First-principles data

When AlB3N3P in Imm2 (at 6 GPa) is calculated with GFN1-xTB (tight binding) (remark: doubtful), the effective mass of electrons is 0.89 m_0.
We ran DFT-LDA on monoclinic SnSiO4 in P2_1, no. 4 and found that its effective mass of electrons is 0.53 m_0.
We ran PBE+D3(BJ) on rhombohedral Bi4S3Te3 in R3m, no. 160 (-1% axial strain in the [1-100] direction) (remark: doubtful) and found that its effective mass of electrons is 0.22 m_0.
We ran PW91 on SnSi4C5 in R3m and found that its effective mass of electrons is 0.39 m_0.
We ran DFT-LDA on cubic ThO2 (thorium dioxide) in Fm-3m, no. 225 and found that its effective mass of electrons is 1.58 m_0.
We ran DFT (PBE) on rhombohedral scandium lanthanum aluminum oxide (Sc2LaAlO6) in R3, no. 146 (P = 3 GPa) and found that its effective mass of electrons is 1.32 m_0.
When monoclinic Ge2Si3O10 in C2, no. 5 is calculated with DFT (PBE), the effective mass of electrons is 0.68 m_0.
We ran r2SCAN meta-GGA on tetragonal ZrGeO4 (zirconium germanate) in I-4m2, no. 119 and found that its effective mass of electrons is 0.59 m_0.